1. clean m-HfO2(-111), surface Hf atom (bonded to 6 O, and to 2 F of the adsorbate; 1.3 Å below the adsorbate-free surface's top heavy atom) beside the adsorbed product of the step MoF6 → MoF5* + F*, coverage 0.76 × 10¹⁴ cm⁻²: r²SCAN ΔSCF on r²SCAN+rVV10 geometries (remark: its lab check passed, but had no case like this; its calibration, in a metal, may not carry over; the product may have lower forms; less sure for a transition metal in a compound) Hf 4f7/2 core ionization energy (relative to the vacuum level of the surface with no adsorbate, calibrated using one experimental peak) 21.85 eV